Calculated properties

| crystal | system | theory | remark | N 1s binding energy (referenced to the vacuum level of the adsorbate-free surface, calibrated to one measured line) [eV] | ΔBE(N 1s) vs. the substrate peak [eV] | N 1s initial-state shift vs. the substrate line [eV] | final-state relaxation term in BE(N 1s) − BE(substrate N 1s) [eV] |
|---|---|---|---|---|---|---|---|
| β-Si$_{3}$N$_{4}$ (0001) surface without adsorbates | N atom (bonded to 2 H and N, and to Si of the surface; donating 2 H bonds to N) of intact adsorbed N2H4, adsorbate coverage of 0.67 per nm² | r2SCAN ΔSCF on r2SCAN+rVV10 geometries | its lab check passed, but had no case like this; the surface is metastable, as it has a lower form | 406.84 | 4.20 | 3.33 | 0.87 |